Computed values

## BaRuGa6 (P4/mmm)
optB88-vdW results
density of states N(E) averaged over approximately E_F ± 0.2 eV: 0.435 states/eV per atom

## Ta₂MoOs (Fm3̄m), ε_biax = +1.5% in the (111) plane
HSE06 results
density of states N(E) averaged over approximately E_F ± 0.2 eV: 0.150 states/eV per atom

## In₄SbSe₃ (I4/mmm)
LDA results
density of states N(E) averaged over approximately E_F ± 0.2 eV: 0.370 states/eV per atom

## Cu2Al5 (I4/mmm), -2.25% biaxial strain in the (100) plane
WC results
density of states N(E) averaged over approximately E_F ± 0.2 eV: 0.350 states/eV per atom